trigonal AlMg2Pt3 in P-3m1, #164 was studied in r2SCAN, where its width of the photon-energy range with hyperbolic dispersion equals 0.00 eV and its average interband ε₂ between 800 and 2500 nm equals 13. orthorhombic Se4Sr2Zr in Pbam, #55 was studied in r2SCAN+rVV10, where its b-axis hole mass mh,b equals 0.47 mₑ, its m*h,∥c equals 0.59 mₑ and its mh* along a equals 1.3 mₑ. trigonal F6HgScTl in P312, #149 was studied in r2SCAN + SOC, where its r²SCAN energy gap with spin-orbit interaction equals 3.27 eV. Within r2SCAN, Sr2LaZn in P4mm is found to have a local magnetic moment on La of 0.24 μ_B. Within r2SCAN, Y2Si4CN6 in P21/c is found to have a density-of-states mass of conduction electrons of 2.0 mₑ, an effective DOS Nc (T = 300 K) of 7e+19 cm⁻³, a spacing of the two lowest CBs of 0.00 eV, a hole effective mass of 2.6 mₑ, a DOS effective mass m*_DOS (holes) of 4.9 mₑ and an effective density of states at the valence band edge at 300 K of 2.7e+20 cm⁻³. Within r2SCAN, tetragonal Au2RhSc in P4/mmm, #123 is found to have a ρλ along the worst axis of 49.8 ×10⁻¹⁶ Ω m². RuZn2Ga in P21/m was studied in r2SCAN, where its cell volume per atom equals 13.8 Å³ per atom. CaYCu2Ge2 in P-3m1 was studied in r2SCAN, where its imaginary part of the interband dielectric function at 3 eV equals 4.5 and its imaginary part of the interband dielectric function at 5 eV equals 8.2.